First-principles data

Task: estimate the r2SCAN+SOC result for ordered Sc2Hf0.5Ti0.5Ir3 (space group C2/m, no. 12) (remark: doubtful: it includes the strain energy of another functional's geometry).
Answer: mixing energy relative to Sc2HfIr3 and Sc2TiIr3 in the Cmmm structure 4.925 meV atom⁻¹